1. monoclinic HfO2, P_O center, on the O site with 3 Hf neighbours at a mean 2.08 Å, net spin 1 μB at charge +2 and 0 μB at charge +1, in a metastable form at charge +1: HISS (remark: it has rearranged away from the named sites; one charge is never the lowest (negative U); such values missed their lab check) vertical emission energy for radiative capture of an electron by the defect in charge state +2 2.32 eV, vertical optical ionization energy, electron to the conduction band, initial charge state +1 4.40 eV
2. beta-Ga2O3, As_O center, on the O site with 3 Ga neighbours at a mean 1.91 Å, net spin 0 μB at charge +3 and 1 μB at charge +2, in a metastable form at charge +3: DD-r²SCAN (remark: it has rearranged away from the named sites; a lower electronic state was found; one charge is never the lowest (negative U); such values missed their lab check) vertical emission energy for radiative capture of an electron by the defect in charge state +3 0.40 eV, vertical optical ionization energy, electron to the conduction band, initial charge state +2 4.52 eV